Computed values

## initially bare Si(100), with buckled dimers (p(2×2)), after adsorbing 6.8 Cl per nm², removal of one surface atom as SiCl2(g), 1.18 nm² cell
rev-vdW-DF2//r2SCAN+rVV10 results
remark: not checked against measurements; an upper bound
lowest-energy removal cost among the sites examined, any ligands taken off the surface: 4.84 eV